β-Ga₂O₃ (space group C2/m), Ta_Ga defect, q = +2 defects on Ga(oct) sites at 1E20/cm³, excl. free-carrier scattering
functional: HSE06 (partly with r2SCAN force constants) + T-matrix and Boltzmann transport
remark: the same calculation in r2SCAN missed its lab check on dopants that give free carriers; the defect's scattering is probably a little low
mean defect-induced phonon scattering rate at 1.5 THz: 8.2 ns⁻¹
mean defect-induced phonon scattering rate at 2 THz: 70 ns⁻¹
mean defect-induced phonon scattering rate at 3 THz: 180 ns⁻¹
mean defect-induced phonon scattering rate at 4 THz: 100 ns⁻¹
mean defect-induced phonon scattering rate at 6 THz: 86 ns⁻¹

α-Al2O3 (space group R-3c), Se on O's site, neutral, 1e20 defects/cm³
functional: PBEsol (partly with r2SCAN force constants) + T-matrix and Boltzmann transport
remark: the same calculation in r2SCAN missed its lab check
mean defect-induced phonon scattering rate at 2 THz: 1.5 ns⁻¹
mean defect-induced phonon scattering rate at 3 THz: 16 ns⁻¹
mean defect-induced phonon scattering rate at 4 THz: 160 ns⁻¹
mean defect-induced phonon scattering rate at 6 THz: 230 ns⁻¹
mean defect-induced phonon scattering rate at 8 THz: 170 ns⁻¹
mean defect-induced phonon scattering rate at 12 THz: 200 ns⁻¹